Calculated properties

* SrNi2Zn2 (Fddd): r2SCAN average volume per atom 18.0 A^3/atom
* La3PdSn2 (Pnma, no. 62): r2SCAN average volume per atom 30.9 A^3/atom
* Cr3NiP4 (Pm, no. 6): r2SCAN average volume per atom 12.7 A^3/atom
* MgIrPd2B (P4/mmm, no. 123): r2SCAN average volume per atom 14.1 A^3/atom
* CaIrGa (Imma, no. 74): r2SCAN average volume per atom 18.1 A^3/atom
* Ti3Ni2In3 (P-62m): r2SCAN average volume per atom 16.7 A^3/atom
* Tl5SbSe4Cl2 (Amm2, no. 38): r2SCAN+rVV10 average volume per atom 32.0 A^3/atom
* DyHBr2 (R3m, no. 160): r2SCAN+rVV10 average volume per atom 21.9 A^3/atom